First-principles data

SiMe3(OEt) adsorbed on 4H-SiC(0001), with one OH on each top Si atom, coverage 1.02 per nm², intact by rev-vdW-DF2//r2SCAN+rVV10 (remark: not checked against measurements; an idealized termination) -> electronic adsorption energy ΔE_ads, exothermic negative -0.51 eV
atomic Cl adsorbed on AlN(10-10), with one F on each top Al and one H on each top N, coverage 1.08 per nm² by HSE06-D3//r2SCAN+rVV10 (remark: not checked against measurements) -> electronic adsorption energy ΔE_ads, exothermic negative -0.32 eV, Ead referenced to 0.5 Cl₂ 0.99 eV
GeCl₄ adsorbed on the clean, buckled-dimer Si(100)-p(2×2) surface, coverage 0.85 per nm², intact by HSE06-D3//r2SCAN+rVV10 (remark: the same calculation in r2SCAN+rVV10 missed its lab check; at best metastable, as a reacted form is lower in r2SCAN+rVV10) -> electronic adsorption energy ΔE_ads, exothermic negative -0.65 eV
TaCl₅ on hydroxylated monoclinic HfO₂(1̄11) with 2.3 terminal and 2.3 bridging OH per nm², coverage 0.76 per nm², intact by RPBE-D3//r2SCAN+rVV10 (remark: not checked against measurements; a bond of the surface opens) -> electronic adsorption energy ΔE_ads, exothermic negative -2.43 eV
RuF3 adsorbed on Al-terminated RuAl(100) precovered with 9.3 Al per nm², 1.07 nm² cell by r2SCAN+rVV10//rev-vdW-DF2 (remark: the same calculation in rev-vdW-DF2 missed its lab check on clean surfaces; a bond is so stretched that an adsorbate may be little more than its pieces; an adsorbed state may be short-lived) -> adsorbate binding energy (negative = attractive) -7.70 eV
HexSH adsorbed on bare Co(0001), coverage 0.68 per nm², intact by r2SCAN+rVV10 (remark: this method missed its lab check; at best metastable, as a reacted form is lower in r2SCAN+rVV10) -> electronic adsorption energy ΔE_ads, exothermic negative -1.82 eV
CO₂ adsorbed on the NiSi (010) facet terminated by nickel and silicon (b axis shortest, c axis longest) by RPBE//rev-vdW-DF2 (remark: the same calculation in rev-vdW-DF2 missed its lab check) -> adsorbate binding energy (negative = attractive) -0.38 eV, ΔE_form with H₂O, CH₄ and H₂ gases as the energy reference 1.63 eV
MeOH adsorbed on hydroxylated bixbyite In2O3(111), with 3.4 bridging OH per nm², coverage 0.56 per nm², intact by RPBE-D3//r2SCAN+rVV10 (remark: not checked against measurements) -> electronic adsorption energy ΔE_ads, exothermic negative -0.90 eV
SiH₂Cl₂ on Mo(111) by rev-vdW-DF2 (remark: this method missed its lab check; some starts fell apart, so it may be short-lived) -> adsorbate binding energy (negative = attractive) -2.00 eV, ΔE_form with HCl, SiH₄ and H₂ gases as the energy reference -3.59 eV
pyridine adsorbed on fluorinated α-Al2O3(0001), with 15.3 bridging F per nm², coverage 0.73 per nm², intact by RPA+rSE@PBEsol//r2SCAN+rVV10 (remark: not checked against measurements) -> electronic adsorption energy ΔE_ads, exothermic negative -0.30 eV
HBr adsorbed on the hydrogen-terminated Si₀.₅Ge₀.₅(100) surface with a (2×1) dimer reconstruction and a single H on each dimer atom, coverage 0.82 per nm², intact by r2SCAN+rVV10 (remark: not checked against measurements; one random arrangement of the alloy) -> electronic adsorption energy ΔE_ads, exothermic negative -0.20 eV
N₂H₄ adsorbate on the (0001) surface of α-quartz SiO₂ with a geminal silanol coverage of 9.7 per nm², coverage 0.70 per nm², intact by r2SCAN+rVV10 (remark: this method missed its lab check) -> electronic adsorption energy ΔE_ads, exothermic negative -0.73 eV